Computed values

α-quartz SiO2(0001) with 9.7 geminal silanols per nm², C atom (in C6H20AlN3; bonded to 3 H and N; C-N 1.48 Å; one of 5 alike) of reacted Al(NMe2)3 (turned into C6H20AlN3 (with H2 from the slab, on O)), coverage 0.70 per nm² | HSE06 ΔSCF on r2SCAN+rVV10 geometries (remark: not checked against measurements; other products may be lower) | C 1s core-level shift (CLS) with respect to carbon bonded to 3 H and one N in the free tris(dimethylamido)aluminium molecule 1.26 eV
clean monoclinic HfO2(-111) surface, C atom (in C12H10Co2O6; bonded to O and Co; one of 4 alike) of reacted dicobalt hexacarbonyl tert-butylacetylene (rearranged), surface concentration Γ = 0.76 nm⁻² | HSE06 ΔSCF on r2SCAN+rVV10 geometries (remark: not checked against measurements; other products may be lower; less sure, as electrons probably drifted into a level that the hole pulls down) | core-level C 1s binding-energy shift (relative to C bonded to O and Co in gaseous CCTBA, a mean over 6 such atoms) 0.45 eV